{"compound": "single gas-phase pair of neutral F and Xe atoms", "system": "lowest-lying state found, central collision (b = 0), energy in the centre-of-mass frame", "method": "scalar-relativistic r2SCAN", "remark": "not checked against measurements", "minimum interatomic separation R_min in a collision at 1000 eV [Å]": 0.4916, "minimum interatomic separation R_min in a collision at 3000 eV [Å]": 0.3238}
{"compound": "zinc blende GaN with Zn on 16.7% of the cation sites and Ti on 16.7% of the cation sites", "system": "stress-free, one quasi-random Ga32Zn8Ti8N48 cell", "method": "r2SCAN+rVV10", "remark": "not checked against measurements", "energy difference from the wurtzite phase, E − E_wurtzite [meV per formula unit]": 0.9}
{"compound": "hydroxylated α-cristobalite SiO2(101) (4.9 OH/nm², single silanols)", "system": "etch step (*CH2)(*O)2SiF + HF(g) + HF(g) → (*CH2)(*O)SiF2 + *OH + HF(g) (HF breaking the Si-O back bond, with a second HF as the proton's relay; CH2 in place of one of the site's O neighbours), periodic slab with a lateral area of 1.63 nm²", "method": "HSE06-D3(BJ)//r2SCAN+rVV10", "remark": "r2SCAN+rVV10 missed its lab check on barriers; a higher saddle may lie on the way", "E_act (adsorbed reactants → TS) [eV]": 1.83, "ΔETS vs. isolated reactants [eV]": 0.56, "backward activation energy Ea,b (adsorbed products as reference) [eV]": 0.84}
{"compound": "interstitial N at the θ-CuAl2 (112)[1-10] symmetric tilt grain boundary", "system": "areal solute density 1.21 atoms/nm²", "method": "RPBE", "remark": "not checked against measurements; may include another fault beside the boundary; a lower structure may exist; the solute's site lies off the boundary plane", "most-stable-site segregation energy, bulk CuAl2 same-site reference, negative when bound [eV]": 0.01}